CuTi2Te4 [No. 227]; r2SCAN+rVV10; DOS at EF 0.50 per eV per atom
Sr2YCu2CoO7 [Fmmm]; r2SCAN+U; energy above the convex hull 12 meV atom⁻¹; theoretical density 5.55 g/cm³
AuV2O6 [P-1]; r2SCAN+U; dNN(V–O) 1.67 Å; dNN(Au–O) 2.06 Å
Sr9As4S15 [No. 160]; HSE06 hybrid DFT; calculated smallest direct band-gap energy Eg,dir 2.98 eV; calculated Eg^SOC 2.77 eV